## bis(N,N'-diisopropylacetamidinato)nickel adsorbed on α-cristobalite SiO2(101) with 4.9 single silanols per nm², coverage 0.61 per nm², intact
r²SCAN+rVV10 results
shortest donor-H-to-acceptor distance in O-H···N hydrogen bonds from the surface: 1.72 Å
largest change in nickel-nitrogen bond length on adsorption: -0.074 Å
largest change in carbon-nitrogen bond length on adsorption: 0.052 Å
maximum adsorption-induced C–C bond length change: -0.010 Å